First-principles data

the study of adsorption in HSE06 (starting from r²SCAN's structures) predicts that a B1 ZrC(1 0 0) slab has a hydrogen adsorption energy calculated with the HSE06 hybrid functional of -0.75 eV, a chlorine adsorption energy calculated with the HSE06 hybrid functional of -0.39 eV and a HSE06 adsorption energy of H relative to that of Cl of -0.36 eV.

the study of adsorption in HSE06 (starting from r²SCAN+rVV10's structures) predicts that the (0001) surface of BiGeTe3 (P-31m) (remark: at this coverage) has a hydrogen adsorption energy calculated with the HSE06 hybrid functional of 1.47 eV.

the study of adsorption in HSE06 (starting from r²SCAN's structures) gives a Na₂NiP₂(1 1 0) slab (Cmcm) (remark: at this coverage) a hydrogen adsorption energy calculated with the HSE06 hybrid functional of 0.77 eV and a ΔE_ads(H) − ΔE_ads(CO) (HSE06) of 0.96 eV.

the study of adsorption in HSE06 (starting from r²SCAN's structures) gives the (010) surface of Cu2HgSiTeS3 (Cm) (remark: at this coverage) a hydrogen adsorption energy calculated with the HSE06 hybrid functional of 0.28 eV.

the study of adsorption in HSE06 (starting from r²SCAN+rVV10's structures) predicts that an ordered MoSe₀.₅S₁.₅(0 0 1) slab (P2₁/m) (slab: large) has a hydrogen adsorption energy calculated with the HSE06 hybrid functional of 1.66 eV.

the study of adsorption in HSE06 (starting from r²SCAN+rVV10's structures) predicts that the (100) surface of AgIn3Sb2Te2 (P-4m2) (slab: large) has a hydrogen adsorption energy calculated with the HSE06 hybrid functional of 0.36 eV.

the study of adsorption in HSE06 (starting from r²SCAN's structures) predicts that an AlSiTe(0001) slab (R3̄m) (remark: at this coverage) has a hydrogen adsorption energy calculated with the HSE06 hybrid functional of 1.53 eV.

the study of adsorption in HSE06 (starting from r²SCAN's structures) gives an ordered Hf₀.₅Ti₀.₅N(101̄4) slab (R3̄m) a hydrogen adsorption energy calculated with the HSE06 hybrid functional of -0.37 eV, a sulfur adsorption energy calculated with the HSE06 hybrid functional of -1.58 eV and a HSE06 adsorption energy of H relative to that of S of 1.21 eV.